Compound, Symmetry, Functional, Total (electronic + ionic) dielectric constant
Ba2CrO5, "C2/m, No. 12", r2SCAN, 11.9